Simulation summary

[DFT-PBEsol] Sr2LaTaO6 in R-3: static dielectric constant = 42 [observed: Sr(La0.5Ta0.5)O3 (alloy, P21/c): static permittivity = 27.1 (ceramic, at 8.4 GHz)]